* (1 1 0)-oriented monoclinic Pd5Ge surface (C2/m, No. 12), 8.9 Å film: r2SCAN work function φ 4.95 eV